DFT results

## melt-quenched amorphous InGaZnO₄ (quench rate 270 K/ps), Ga atom (with a share of the trapped electrons; neighbours O at 1.92, 1.93, 1.93 and 1.98 Å; nearest metal Ga at 2.78 Å; 1.87 Å from the defect) at an O vacancy (charge 0; the missing O was bonded to 1 In, 1 Ga and 2 Zn; nearest metals Zn at 1.8 Å, Ga at 1.9 Å, In at 2.0 Å, Zn at 2.5 Å and Zn at 3.7 Å)
LAK on r2SCAN geometries results
remark: such values missed their lab check; a learned potential made the glass; the sign means little, as η is near 1
quadrupole coupling C_Q of ⁷¹Ga: -13.6 MHz
field-gradient asymmetry η: 0.99

## a-In–Ga–Zn–O with cation ratio In:Ga:Zn = 2:2:1, Ga atom (with a share of the trapped electrons; neighbours O at 1.83, 1.92 and 1.93 Å; nearest metal In at 2.58 Å; 2.47 Å from the defect) at interstitial H (charge -1; as a hydroxyl; nearest metals Zn at 2.4 Å, Ga at 2.5 Å, In at 2.5 Å, In at 3.0 Å and Ga at 3.2 Å)
DFT (r2SCAN) results
remark: such values missed their lab check; a learned potential made the glass; it may ionize in a larger cell; metals trap two of the electrons, and in HSE06 such forms are almost never as stable as charge +1; the sign means little, as η is near 1
quadrupole coupling C_Q of ⁷¹Ga: 22.6 MHz
field-gradient asymmetry η: 0.90

## amorphous In-Ga-Zn oxide (In:Ga:Zn = 1:3:2), Ga atom (bonded to 4 O; 3.34 Å from the defect) at interstitial H (charge +1; as a hydroxyl; nearest metals Zn at 2.5 Å, In at 2.7 Å, Zn at 2.8 Å, Ga at 3.0 Å and Zn at 3.0 Å)
LAK on r2SCAN geometries results
remark: such values missed their lab check; a learned potential made the glass
quadrupole coupling C_Q of ⁷¹Ga: 24.7 MHz

## Ga₂O₃ in the amorphous phase, Ga atom (bonded to 4 O; 3.67 Å from the defect) at an O vacancy holding one H (charge -1; as H on metal; the missing O was bonded to 4 Ga; nearest metals Ga at 1.2 Å, Ga at 1.5 Å, Ga at 3.2 Å, Ga at 3.4 Å and Ga at 3.4 Å)
HSE06 on r2SCAN geometries results
remark: such values missed their lab check; a learned potential made the glass; metals trap two of the electrons, and in HSE06 such forms are almost never as stable as charge +1
quadrupole coupling C_Q of ⁷¹Ga: 15.7 MHz

## a-In–Ga–Zn–O with cation ratio In:Ga:Zn = 5:1:6, Ga atom (bonded to 4 O; 3.29 Å from the defect) at an O vacancy holding one H (charge -1; as H on metal; the missing O was bonded to 4 In; nearest metals In at 1.7 Å, In at 2.2 Å, In at 2.3 Å, In at 2.6 Å and In at 3.7 Å)
HSE06 on r2SCAN geometries results
remark: such values missed their lab check; a learned potential made the glass; it may ionize in a larger cell; metals trap two of the electrons, and in HSE06 such forms are almost never as stable as charge +1
quadrupole coupling C_Q of ⁷¹Ga: 14.3 MHz